| compound | space group | case | functional | theoretical E_gap [eV] |
|---|---|---|---|---|
| La-Ag-Cu compound La2AgCu | Pmn21 | (010) surface plane, film 22.4 angstroms in thickness | HSE12 | 0.00 |